DFT results

Within HISS, a niobium atom occupying an aluminum lattice site in trigonal Co2AlSi2 (P-3m1, no. 164) (substitution level 1/6) is found to have a density of states within about 0.4 eV of the Fermi energy of 0.166 states/eV per atom.
Within PBEsol, tetragonal CaRuBN (P4/nmm, no. 129) is found to have a density of states within about 0.2 eV of the Fermi energy of 0.507 states/eV per atom, a Hill shear modulus of 57.93 GPa, an aggregate Young's modulus Y (VRH) of 154.7 GPa, an elastic modulus C11 of 227.7 GPa, an elastic modulus C12 of 173.0 GPa and an elastic modulus C13 of 78.68 GPa.